Computed values

According to transition-state theory on optB88-vdW//r2SCAN+rVV10, the reaction RuCpEt(CO)2 → RuC9H10O2* (in which the surface's Si-N bond parts; RuCpEt(CO)2 = dicarbonyl(cyclopentadienyl)(ethyl)ruthenium) at a full inhibitor layer of acetic acid (bound by AcOH + NH2* → C2H3O2* + NH3; 4.3 per nm²) on a-Si3N4 with 4.3 NH2/nm² and 4.3 NH/nm² (1.16 nm² cell, gas at 10 Pa) (remark: not checked against measurements; its edge-sharing tetrahedra may be unusually reactive; one patch of a glass that a learned potential made; the slab has a lower form; with estimated vibrations) has an Arrhenius Ea of the reaction from the adsorbed state at 250 °C of 1.76 eV, a decadic logarithm of the rate coefficient in s⁻¹ for reaction out of the adsorbed state at 250 °C of -6.6, a log10 of the back-reaction rate constant in s⁻¹ at 250 °C of -0.6 and a log10 of the site-normalized forward reaction rate in s⁻¹ at 250 °C, treating the reaction as irreversible of -11.5.
According to transition-state theory on optB88-vdW//r2SCAN+rVV10, the reaction Ru(chd)(CO)3 → Ru(chd)(CO)2* + CO (Ru(chd)(CO)3 = tricarbonyl(1,3-cyclohexadiene)ruthenium) at a full inhibitor layer of bis(dimethylamino)dimethylsilane (bound by SiMe2(NMe2)2 + H* → SiC4H12N* + C2H7N; 2.1 per nm²), less one molecule per cell, on amorphous SiO2 surface bearing 4.1 OH groups per nm² (1.45 nm² cell, gas at 10 Pa) (remark: not checked against measurements; one patch of a glass that a learned potential made; the reference layer relaxed to a lower form; the slab has a lower form; with estimated vibrations) has an Arrhenius Ea of the reaction from the adsorbed state at 250 °C of 1.50 eV, a decadic logarithm of the rate coefficient in s⁻¹ for reaction out of the adsorbed state at 250 °C of 0.1, a log10 of the back-reaction rate constant in s⁻¹ at 250 °C of 10.9, an Arrhenius-form activation energy for release of the gaseous product from the surface at 250 °C of 0.29 eV, a log10 of the desorption rate constant of the gaseous product in s⁻¹ at 250 °C of 10.7 and a log10 of the reactive sticking probability at 250 °C of -10.5.
According to transition-state theory on rev-vdW-DF2//r2SCAN+rVV10, the reaction O-H* + Ru(EtCp)2 → O-Ru(EtCp)* + EtCpH (Ru(EtCp)2 = bis(ethylcyclopentadienyl)ruthenium) at a full inhibitor layer of (dimethylamino)trimethylsilane (bound by SiMe3(NMe2) + H* → SiC3H9* + C2H7N; 3.4 per nm²), less one molecule per cell, on amorphous TiO2 surface bearing 4.1 OH groups per nm² (1.46 nm² cell, gas at 10 Pa) (remark: not checked against measurements; one patch of a glass that a learned potential made; with estimated vibrations) has an Arrhenius Ea of the reaction from the adsorbed state at 250 °C of 2.04 eV, a decadic logarithm of the rate coefficient in s⁻¹ for reaction out of the adsorbed state at 250 °C of -7.0, a log10 of the back-reaction rate constant in s⁻¹ at 250 °C of 3.8, an Arrhenius-form activation energy for release of the gaseous product from the surface at 250 °C of 1.23 eV, a log10 of the desorption rate constant of the gaseous product in s⁻¹ at 250 °C of 6.4 and a log10 of the reactive sticking probability at 250 °C of -17.7.
At the transition-state theory on r2SCAN+rVV10 level, the reaction O-H* + HfCl4 → O-HfCl3* + HCl on amorphous Ta2O5 surface bearing 4.7 OH groups per nm² (1.27 nm² cell, gas at 10 Pa) (remark: this method missed its lab check on sticking probabilities; a lower path may exist; one patch of a glass that a learned potential made; the slab has a lower form; with estimated vibrations) shows an Arrhenius Ea of the reaction from the adsorbed state at 250 °C of 0.71 eV, a lg(A/s⁻¹) for the forward reaction of the adsorbed reactant, T = 250 °C of 13.5, a decadic logarithm of the rate coefficient in s⁻¹ for reaction out of the adsorbed state at 250 °C of 6.7, a log10 of the back-reaction rate constant in s⁻¹ at 250 °C of 9.0 and a log10 of the reactive sticking probability at 250 °C of 0.0.
At the transition-state theory on optB88-vdW//r2SCAN+rVV10 level, the reaction acetone → C3H5O* + H* (by C-H scission) on clean (111) surface of copper (0.88 nm² cell, gas at 10 Pa) (remark: r2SCAN+rVV10 missed its lab check on sticking probabilities) shows an Arrhenius Ea of the reaction from the adsorbed state at 250 °C of 0.88 eV, a decadic logarithm of the rate coefficient in s⁻¹ for reaction out of the adsorbed state at 250 °C of 2.9, a log10 of the back-reaction rate constant in s⁻¹ at 250 °C of 8.1 and a log10 of the reactive sticking probability at 250 °C of -8.9.
At the transition-state theory on rev-vdW-DF2//r2SCAN+rVV10 level, the reaction [C4H9S]* + MoOF4 → F* + [C4H9S]MoOF3* at a full inhibitor layer of butanethiol (bound by BuSH → C4H9S* + ½ H2; 5.9 per nm²), less one molecule per cell, on bare Mo(110) (1.54 nm² cell, gas at 10 Pa) (remark: not checked against measurements; a structure isn't fully relaxed; from a constrained structure, not a true saddle; its electronic state is in doubt; the adsorbed precursor is ionized, so this holds only at about one per cell; the top may be a constrained point on the way into the layer; with estimated vibrations) shows an Arrhenius Ea of the reaction from the adsorbed state at 400 °C of 0.18 eV and a decadic logarithm of the rate coefficient in s⁻¹ for reaction out of the adsorbed state at 400 °C of 10.8.
According to transition-state theory on optB88-vdW//r2SCAN+rVV10, the reaction O-H* + Ru(tmm)(CO)3 → O-Ru(CO)3(tmm·H)* (Ru(tmm)(CO)3 = tricarbonyl(trimethylenemethane)ruthenium) at a full inhibitor layer of trimethoxy(propyl)silane (bound by Si(nPr)(OMe)3 + H* → SiC5H13O2* + CH4O; 1.8 per nm²), less one molecule per cell, on TiN(111) covered by a complete O layer continuing the N sublattice, with H on one third of the O atoms (1.62 nm² cell, gas at 10 Pa) (remark: not checked against measurements; from a constrained structure, not a true saddle; with estimated vibrations) has an Arrhenius Ea of the reaction from the adsorbed state at 250 °C of 0.29 eV, a decadic logarithm of the rate coefficient in s⁻¹ for reaction out of the adsorbed state at 250 °C of 10.5, a log10 of the back-reaction rate constant in s⁻¹ at 250 °C of 11.3 and a log10 of the site-normalized forward reaction rate in s⁻¹ at 250 °C, treating the reaction as irreversible of 4.2.
According to transition-state theory on r2SCAN+rVV10, the reaction Ta(NMe2)5 → C10H29N5Ta* + H* (by C-H scission; Ta(NMe2)5 = pentakis(dimethylamido)tantalum) at a full inhibitor layer of acetic acid (bound by AcOH → C2H3O2* + ½ H2; 7.6 per nm²), less one molecule per cell, on clean (0001) surface of ruthenium (1.57 nm² cell, gas at 10 Pa) (remark: not checked against measurements; with estimated vibrations) has an Arrhenius Ea of the reaction from the adsorbed state at 250 °C of 1.62 eV, a lg(A/s⁻¹) for the forward reaction of the adsorbed reactant, T = 250 °C of 9.6, a decadic logarithm of the rate coefficient in s⁻¹ for reaction out of the adsorbed state at 250 °C of -6.0 and a log10 of the reactive sticking probability at 250 °C of -20.8.
At the transition-state theory on rev-vdW-DF2//r2SCAN+rVV10 level, the reaction Ru(tmm)(CO)3 → Ru(tmm)(CO)2* + CO* (Ru(tmm)(CO)3 = tricarbonyl(trimethylenemethane)ruthenium) at a full inhibitor layer of butanal (bound by butanal → C4H7O* + ½ H2; 4.0 per nm²), less one molecule per cell, on clean (110) surface of tungsten (1.48 nm² cell, gas at 10 Pa) (remark: not checked against measurements; from a constrained structure, not a true saddle; the inhibitors move aside, over an unknown barrier; the rate leaves out the wait in a deeper state, so may be far too fast; the top may be a constrained point on the way into the layer; with estimated vibrations) shows an Arrhenius Ea of the reaction from the adsorbed state at 250 °C of 1.33 eV, a decadic logarithm of the rate coefficient in s⁻¹ for reaction out of the adsorbed state at 250 °C of 0.7, a log10 of the back-reaction rate constant in s⁻¹ at 250 °C of -13.6 and a log10 of the reactive sticking probability at 250 °C of -11.2.
According to transition-state theory on HSE06-D3(BJ)//r2SCAN+rVV10, the reaction [C2H3O2]* + Ru(tmm)(CO)3 → [C2H3O2]Ru(tmm)(CO)2* + CO (Ru(tmm)(CO)3 = tricarbonyl(trimethylenemethane)ruthenium) at a full inhibitor layer of acetic acid (bound by AcOH + OH* → C2H3O2* + H2O; 5.7 per nm²) on wurtzite-type CoO(0001) surface with a bridging OH coverage of 5.7 nm⁻² (model of the native oxide of Co) (1.40 nm² cell, gas at 10 Pa) (remark: not checked against measurements; an unconfirmed saddle; with estimated vibrations) has an Arrhenius Ea of the reaction from the adsorbed state at 250 °C of 2.23 eV, a decadic logarithm of the rate coefficient in s⁻¹ for reaction out of the adsorbed state at 250 °C of -8.5, a log10 of the back-reaction rate constant in s⁻¹ at 250 °C of 7.7 and a log10 of the reactive sticking probability at 250 °C of -23.0.
According to transition-state theory on rev-vdW-DF2//r2SCAN+rVV10, the reaction [C6H6N]* + HfCp2Me2 → Me* + [C6H6N]Hf(C5H5)2Me (HfCp2Me2 = bis(cyclopentadienyl)dimethylhafnium) at a full inhibitor layer of aniline (bound by aniline + OH* → C6H6N* + H2O; 4.2 per nm²) on amorphous HfO2 surface bearing 6.7 OH groups per nm² (1.19 nm² cell, gas at 10 Pa) (remark: not checked against measurements; one patch of a glass that a learned potential made; with estimated vibrations) has an Arrhenius Ea of the reaction from the adsorbed state at 250 °C of 2.49 eV, a decadic logarithm of the rate coefficient in s⁻¹ for reaction out of the adsorbed state at 250 °C of -12.7, a log10 of the back-reaction rate constant in s⁻¹ at 250 °C of -10.2, an Arrhenius-form activation energy for release of the gaseous product from the surface at 250 °C of 0.80 eV, a log10 of the desorption rate constant of the gaseous product in s⁻¹ at 250 °C of 11.9 and a log10 of the reactive sticking probability at 250 °C of -26.0.
At the transition-state theory on rev-vdW-DF2//r2SCAN+rVV10 level, the reaction O-H* + MoCl5 → O-MoCl4* + HCl at a full inhibitor layer of acetylacetone (enol) (bound by Hacac + OH* → C5H7O2* + H2O; 3.6 per nm²), less one molecule per cell, on amorphous Al2O3 surface bearing 7.2 OH groups per nm² (1.11 nm² cell, gas at 10 Pa) (remark: not checked against measurements; from a constrained structure, not a true saddle; one patch of a glass that a learned potential made; the slab has a lower form; the top may be a constrained point on the way into the layer; with estimated vibrations) shows an Arrhenius Ea of the reaction from the adsorbed state at 400 °C of 0.48 eV, a decadic logarithm of the rate coefficient in s⁻¹ for reaction out of the adsorbed state at 400 °C of 6.7 and a log10 of the reactive sticking probability at 400 °C of -6.3.
At the transition-state theory on ωB97M-V//r2SCAN+rVV10 level, the reaction C4H9O2* + H2O → C4H10O2 + OH* at a full inhibitor layer of butanal (bound by butanal + H* → C4H9O*; 3.0 per nm²) on m-ZrO2(-111) hydroxylated with 4.5 bridging OH nm⁻² (1.33 nm² cell, gas at 10 Pa) (remark: r2SCAN+rVV10 missed its lab check on layers' densities and losses; a higher saddle may lie on the way) shows an Arrhenius Ea of the reaction from the adsorbed state at 250 °C of 1.39 eV, a decadic logarithm of the rate coefficient in s⁻¹ for reaction out of the adsorbed state at 250 °C of -0.9, a log10 of the back-reaction rate constant in s⁻¹ at 250 °C of 10.7 and a log10 of the reactive sticking probability at 250 °C of -12.5.
At the transition-state theory on ωB97M-V//r2SCAN+rVV10 level, the reaction Si-H* + SiH4 → Si-SiH3* + H2 on Si(110) slab with one H adsorbed on each Si atom of the top layer (1.25 nm² cell, gas at 10 Pa) (remark: r2SCAN+rVV10 missed its lab check on sticking probabilities; a lower path may exist) shows an Arrhenius Ea of the reaction from the adsorbed state at 250 °C of 2.88 eV, a decadic logarithm of the rate coefficient in s⁻¹ for reaction out of the adsorbed state at 250 °C of -15.9, a log10 of the back-reaction rate constant in s⁻¹ at 250 °C of -17.2 and a log10 of the reactive sticking probability at 250 °C of -28.6.
At the transition-state theory on rev-vdW-DF2//r2SCAN+rVV10 level, the reaction PH3 → PH2* + H* on clean Ge(100)-p(2×2) with buckled dimers (1.28 nm² cell, gas at 10 Pa) (remark: this method missed its lab check on sticking probabilities; a lower path may exist) shows an Arrhenius Ea of the reaction from the adsorbed state at 250 °C of 0.53 eV, a decadic logarithm of the rate coefficient in s⁻¹ for reaction out of the adsorbed state at 250 °C of 7.1, a log10 of the back-reaction rate constant in s⁻¹ at 250 °C of 4.8 and a log10 of the site-normalized forward reaction rate in s⁻¹ at 250 °C, treating the reaction as irreversible of 3.1.